With r²SCAN, we obtain for an yttrium atom occupying a hafnium lattice site neighboring an aluminum atom occupying a hafnium lattice site (Y_{Hf}–Al_{Hf}) in ferroelectric orthorhombic hafnium dioxide a pair binding energy (Al_{Hf}[0] + Y_{Hf}[0] ⇌ (Al_{Hf}–Y_{Hf})[0], isolated defects minus complex) of 0.84 eV and a pair binding energy (Al_{Hf}[1−] + Y_{Hf}[1−] ⇌ (Al_{Hf}–Y_{Hf})[2−], isolated defects minus complex) of -0.01 eV.
With HSE, we obtain for a zirconium atom occupying a gallium lattice site neighboring a zirconium atom occupying a gallium lattice site (Zr_{Ga}–Zr_{Ga}) in β-gallia a pair binding energy (Fermi level at the host's own trapped hole's level, isolated defects minus complex) of -0.26 eV, a pair binding energy (Fermi level in the middle of the gap, isolated defects minus complex) of -0.26 eV, a pair binding energy (Fermi level at the conduction band minimum, isolated defects minus complex) of -0.26 eV and a pair binding energy (neutral defects, isolated defects minus complex) of -0.26 eV.
Calculations on a sulfur atom occupying a nitrogen lattice site neighboring an oxygen atom occupying a nitrogen lattice site (S_{N}–O_{N}) in wurtzite gallium(III) nitride with HSE yield a pair binding energy (O_{N}[1+] + S_{N}[1+] ⇌ (O_{N}–S_{N})[2+], isolated defects minus complex) of -0.43 eV and a pair binding energy (O_{N}[1+] + S_{N}[1+] + 2 e⁻ ⇌ (O_{N}–S_{N})[0], isolated defects minus complex) of -0.24 eV.
Calculations on Ge on Zr's site next to interstitial O in monoclinic ZrO2 [P21/c] with r²SCAN yield a pair binding energy (Ge_{Zr}[0] + O_{i}[2+] ⇌ (Ge_{Zr}–O_{i})[2+], isolated defects minus complex) of 0.51 eV, a pair binding energy (Ge_{Zr}[0] + O_{i}[1+] ⇌ (Ge_{Zr}–O_{i})[1+], isolated defects minus complex) of 0.55 eV, a pair binding energy (Ge_{Zr}[0] + O_{i}[0] ⇌ (Ge_{Zr}–O_{i})[0], isolated defects minus complex) of 0.37 eV, a pair binding energy (Ge_{Zr}[0] + O_{i}[2−] ⇌ (Ge_{Zr}–O_{i})[2−], isolated defects minus complex) of 0.34 eV and a pair binding energy (Ge_{Zr}[2−] + O_{i}[2−] ⇌ (Ge_{Zr}–O_{i})[4−], isolated defects minus complex) of -0.18 eV.